Computed values

Within DFT-PBEsol, the Mg4Ag3Sn (11-20) surface (R-3m) (4.7-Å-thick slab) is found to have a density of states within about 0.2 eV of the Fermi level of 0.326 states/eV per atom. Within DFT-r2SCAN, a neutral P vacancy in LaCo2SiP (I4mm) (25-atom cell, from the pure elements) is found to have a defect formation energy of 4.45 eV. Within DFT-r2SCAN, the (101) surface of Cr2Rh3Zn (P4/mmm) (11.3 Å film) is found to have a density of states within about 0.2 eV of the Fermi level of 0.865 states/eV per atom, a spin polarisation near the Fermi level of 58.56 % and a largest spin moment on one atom of 3.693 μB. Within DFT-HSE06, the AgAl8 (110) surface (I4/mmm) (12.1-Å-thick slab) (remark: doubtful) is found to have a density of states within about 0.2 eV of the Fermi level of 0.304 states/eV per atom. Within MS-PBEl, NbRhAl2 (Cmmm) is found to have a volume of 15.0 Å³ per atom. the CrCo5Ga4 (110) surface (P4/mmm) (8.0-Å-thick slab) was studied in DFT-HSE06 (remark: doubtful), where its work function equals 4.40 eV. A neutral I vacancy (1-fold site) in MnI4 (P-1) (30-atom cell) was studied in HISS, where its net spin moment of the cell equals 19 μB and its largest spin moment on one atom equals 4.355 μB. Within DFT-r2SCAN, Hf5Co4Zn (P4/mmm) (remark: doubtful) is found to have a bulk modulus of 144 GPa. An isolated sheet of InSb3S6 (Cmc2_1) (2 ML) was studied in HSE06+D3, where its calculated band gap equals 2.12 eV. A sheet of WReS4 (P-1) (1 layer) was studied in r2SCAN+D3(BJ), where its ionization potential equals 5.92 eV. A sheet of CoTeBr (Pmmn) (1 layer) was studied in MVS, where its work function equals 6.08 eV. Within r2SCAN+D4, Cs2TeO2F4 (C2/m) is found to have a mean electron mass of 0.80 electron masses. Hf on the Nb site (Hf_{Nb}) (14-fold site) in Nb3GaC (Cmcm) (1-in-18 replacement) was studied in DFT-PBEsol, where its substitution energy equals -0.25 eV. Within DFT-r2SCAN, the TaWN (10-10) surface (P31m) (13.5-Å-thick slab) is found to have a surface energy of 2.64 J/m². Within DFT-PBEsol, Pb on the Al site (Pb_{Al}) (site 6 of 6) in Al6N2P3As (Cm) (1-in-18 replacement) is found to have a substitution energy of 3.11 eV. Within DFT-HSE06, the Ag3Te (111) surface (Pm-3m) (9.8-Å-thick slab) is found to have a calculated band gap of 0.00 eV. Within DFT-HSE06, SnGeSeS (Pc) is found to have a calculated band gap of 1.23 eV. the NiCu4Al2 (11-20) surface (R3m) (5.3-Å-thick slab) was studied in DFT-PBEsol, where its surface energy equals 1.63 J/m². Within HISS, the (010) surface of Sc6IrAg5 (Cmmm) (21.4 Å film) is found to have a work function of 3.79 eV. Within DFT-r2SCAN, CsVSSe2 (P-1) is found to have a net moment of 0.20 μB per atom. P on the N site (P_{N}) (next to 3 Cr and 3 Ti) in CrTi2ZrN4 (R3m) (1-in-16 replacement) was studied in HSEsol, where its net spin moment of the cell equals 8.99 μB and its largest spin moment on one atom equals 2.500 μB. Within SevenNet-0+D3(BJ) (machine-learned potential), a sheet of Hf2TiS4Se2 (C2/m) (1 layer) is found to have a cleavage energy of 0.46 J/m². Within HLE17, Ba3Sn2O7 (P2/m) is found to have a calculated widest gap near the Fermi level of 2.249 eV and a calculated gap between filled and empty levels of 2.249 eV. the Ba2GeO4 (001) surface (I4/mmm) (19.4-Å-thick slab) was studied in DFT-HSE06, where its mean distance to the nearest neighbour equals 2.142 Å, its distance between the film's outermost nuclei equals 16.74 Å and its shortest distance between two atoms equals 1.843 Å.